Calculations on the Zr(OH)3-NHZr(OH)3 + OH⁻ reaction in water (Zr–N cleavage, cluster model of an oxidized Zr nitride surface) (3 further explicit waters, etchant at 1 mol/L, hydrolysis) with ωB97M-V/C-PCM//B3LYP-D4 (remark: this method missed its lab check; the change with temperature is unreliable; the metal has fewer neighbors than in many solids, so may react far more easily than its film; the metal may hold too few waters; ωB97M-V's barriers on metals are below measured ones; forms with a further bridge, which can be much lower, were left out) yield a decadic logarithm of the Eyring–Polanyi rate per bond in s⁻¹ at 80 °C with etchant at 1 mol dm⁻³ of 2.8. With PBE0-D3(BJ)/SMD//B3LYP-D4, we obtain for aqueous Ta-O scission with HF as the etching species (TaO(OH)2-OTaO(OH)2 cluster for Ta2O5) (3 further explicit waters, etchant at 1 mol/L, a path on which the metal first binds the new group) (remark: this method missed its lab check; the change with temperature is unreliable; the metal has fewer neighbors than in many solids, so may react far more easily than its film; the metal may hold too few waters; ωB97M-V's barriers on metals are below measured ones; forms with a further bridge, which can be much lower, were left out) a decadic logarithm of the Eyring–Polanyi rate per bond in s⁻¹ at 80 °C with etchant at 1 mol dm⁻³ of 2.8. With ωB97M-V/C-PCM//B3LYP-D4, we obtain for the wet-etch step in which aqueous F⁻ breaks the Al-N bond of the AlN cluster model AlCl2(H2O)-NHAl(OH)2(H2O) (3 further explicit waters, etchant at 1 mol/L, a path on which the metal first binds the new group) (remark: this method missed its lab check; the change with temperature is unreliable; the metal has fewer neighbors than in many solids, so may react far more easily than its film; the metal may hold too few waters; ωB97M-V's barriers on metals are below measured ones; forms with a further bridge, which can be much lower, were left out) a decadic logarithm of the Eyring–Polanyi rate per bond in s⁻¹ at 80 °C with etchant at 1 mol dm⁻³ of 5.2. With DLPNO-CCSD(T)/CBS//B3LYP-D4 plus ωB97M-V/SMD solvation, we obtain for the wet-etch step in which aqueous F⁻ breaks the Si-O bond of the SiO2 cluster model Si(OSiH3)F2-OSiH3 (no further explicit waters, etchant at 1 mol/L, associative path) (remark: this method missed its lab check; the change with temperature is unreliable; rough, as its top isn't a saddle; with so few waters the barrier may be far off) a decadic logarithm of the Eyring–Polanyi rate per bond in s⁻¹ at 80 °C with etchant at 1 mol dm⁻³ of -4.1. Calculations on cleavage of the Si-C bond in Si(OH)3-C6H5 by aqueous HF, a cluster model for as-deposited and plasma-treated low-k dielectrics (3 further explicit waters, etchant at 1 mol/L, direct path with no adduct) with r²SCAN-D4/SMD//B3LYP-D4 (remark: this method missed its lab check; the change with temperature is unreliable) yield a decadic logarithm of the Eyring–Polanyi rate per bond in s⁻¹ at 80 °C with etchant at 1 mol dm⁻³ of -4.8. With DLPNO-CCSD(T)/CBS//B3LYP-D4 plus ωB97M-V/SMD solvation, we obtain for the aqueous cleavage of the Si-Si bond of SiF3-SiH2PH2 (a cluster model of phosphorus-doped silicon) by water (3 further explicit waters, in pure water, associative path) (remark: this method missed its lab check; the change with temperature is unreliable) a decadic logarithm of the Eyring–Polanyi rate per bond in s⁻¹ at 80 °C in neat water of -3.3 and a decadic logarithm of the Eyring–Polanyi rate per bond in s⁻¹ at 160 °C in neat water of -1.8. Calculations on the aqueous oxidation of the Ge-Si bond of Ge(OH)2-Si on an edge of a ten-atom cage cut from silicon and capped with H, as on a (100) face, with Si elsewhere (a cluster model of SiGe) by peracetic acid (3 further explicit waters, etchant at 1 mol/L, multistep oxidation) with LC-ωPBE-D3(BJ)/SMD//B3LYP-D4 (remark: this method missed its lab check; the change with temperature is unreliable; ωB97M-V's barriers for Ge and SiGe are far above those from measured etch rates) yield a decadic logarithm of the Eyring–Polanyi rate per bond in s⁻¹ at 80 °C with etchant at 1 mol dm⁻³ of -3.7. Calculations on the O-O-bond-conserving cleavage of the Si-N bond of Si(NHSiH3)2(OH)-NHSiH3 by H2O2 in water (cluster model of silicon nitride) (3 further explicit waters, etchant at 1 mol/L, associative path) with ωB97M-V/C-PCM//B3LYP-D4 (remark: this method missed its lab check; the change with temperature is unreliable; ωB97M-V's Si-N barriers are far below those from measured etch rates) yield a decadic logarithm of the Eyring–Polanyi rate per bond in s⁻¹ at 80 °C with etchant at 1 mol dm⁻³ of -3.2.